Calculations on monoclinic Ag3 Sn1 Sr2 (Cm) with r2SCAN yield a reflectance at 450 nm of 57 %, a reflectance at 550 nm of 61 %, a reflectance at 633 nm of 54 % and a reflectance at 650 nm of 53 %.

Calculations on orthorhombic As2 La3 S1 (Immm) with r2SCAN+rVV10 yield a single-crystal elastic constant C11 of 135 GPa, a single-crystal elastic constant C12 of 24.4 GPa, a single-crystal elastic constant C13 of 71.2 GPa, a single-crystal elastic constant C22 of 183 GPa, a single-crystal elastic constant C23 of 24.0 GPa and a single-crystal elastic constant C33 of 132 GPa.

With r2SCAN, we obtain for Zr3Fe3GaGe2 (P-62m) a number of electrons in occupied 4p states per Ga atom of 2.8, a barycentre of the filled part of the Ga 4p band referenced to the Fermi energy of -2.89 eV, a number of electrons in occupied 4s states per Ge atom of 1.3, a barycentre of the filled part of the Ge 4s band referenced to the Fermi energy of -9.23 eV, a number of electrons in occupied 4p states per Ge atom of 3.2 and a barycentre of the filled part of the Ge 4p band referenced to the Fermi energy of -3.09 eV.

With r2SCAN, we obtain for rhombohedral O12 P3 Zr2 (R-3c) a B<sub>0</sub> of 89 GPa.

Calculations on orthorhombic Al2 Lu1 Ni1 (Cmcm) with r2SCAN yield a mean Bader effective charge Q<sub>B</sub> of Lu of 1.51 e, a mean Bader effective charge Q<sub>B</sub> of Ni of -3.20 e and a mean Bader effective charge Q<sub>B</sub> of Al of 0.84 e.

Calculations on orthorhombic Ba3 La1 S4 (Cmmm) with r2SCAN+rVV10 yield a CIELAB lightness of 34, an a* value of -2, a b* (CIELAB color) of -14 and a C*<sub>ab</sub> of 15.

With r2SCAN, we obtain for orthorhombic Cu1 Mo5 Nb6 (Immm) an intraband plasma frequency of 4.57 eV, a √⟨v_F²⟩ of 4.44 ×10⁵ m/s, a bulk resistivity × electron mean free path of 11.5 ×10⁻¹⁶ Ω m², a plasma frequency along the direction where it is lowest of 4.22 eV, a maximum plasma frequency of 4.90 eV and a resistivity–mean free path product along the best axis of 9.94 ×10⁻¹⁶ Ω m².

With r2SCAN+U+rVV10, we obtain for monoclinic Br4 Cu1 Rb1 Tl1 (P2<sub>1</sub>) a ΔE<sub>f</sub> of -1.0 eV atom⁻¹.